Simulation summary

CaB₂O₄ (Cccm) by r2SCAN meta-GGA => density 3.105 g/cc, ⟨d_NN⟩ 1.611 Å, lattice parameter a 4.041 Å, lattice parameter b 8.139 Å, length of lattice vector c 8.174 Å, ⟨d⟩ from the O site to its 2 NNs 1.483 Å; vs experiment: CaB2O4 (II, Pccn): density 2.885 g/cm³ (high-pressure form)
BeZn₄S₄Se (R3m) by r2SCAN meta-GGA => density 4.135 g/cc, ⟨d_NN⟩ 2.279 Å, lattice parameter a 3.777 Å, length of lattice vector c 46.59 Å, ⟨d⟩ from the Be site to its 4 NNs 2.227 Å
Hf₄PbGe (I422) by r2SCAN meta-GGA => density 13.03 g/cc, ⟨d_NN⟩ 2.853 Å, lattice parameter a 6.782 Å, length of lattice vector c 5.509 Å, ⟨d⟩ from the Ge site to its 10 NNs 2.889 Å
L12 Mn3Ge (Pm-3m), +1% biaxial strain in the (001) plane by r2SCAN meta-GGA => density 7.202 g/cc, ⟨d_NN⟩ 2.677 Å, minimum distance from Ge to its nearest neighbors 2.677 Å, distance from germanium to the furthest atom in its first coordination sphere 2.702 Å, ε_zz (z normal to the (001) plane) -0.850 %
Au₂ZnSiS₂Se₂ (C2) by HSE06 hybrid DFT => density 6.526 g/cc, ⟨d_NN⟩ 2.290 Å, lattice parameter a 13.13 Å, lattice parameter b 5.182 Å, length of lattice vector c 5.651 Å, β angle of the conventional unit cell 110.1 deg
Si2Sb2TeSe5 (P1) by r2SCAN+D3(BJ) => density 4.976 g/cc, ⟨d_NN⟩ 2.430 Å, lattice parameter a 6.760 Å, lattice parameter b 6.788 Å, length of lattice vector c 7.905 Å, nearest-neighbor distance averaged over Te atoms 2.517 Å
CaCu2Sn (R-3m) by r2SCAN meta-GGA => density 5.726 g/cc, ⟨d_NN⟩ 2.668 Å, lattice parameter a 4.427 Å, length of lattice vector c 14.65 Å, ⟨d⟩ from the Cu site to its 10 NNs 2.852 Å
V₂GaC (R3̄m) by r2SCAN meta-GGA => density 6.398 g/cc, ⟨d_NN⟩ 2.185 Å, lattice parameter a 2.921 Å, length of lattice vector c 19.35 Å, min. NN distance for Ga 2.724 Å; vs experiment: V2GaC (P63/mmc): density 6.39 g/cm³ (theoretical density from lattice parameters)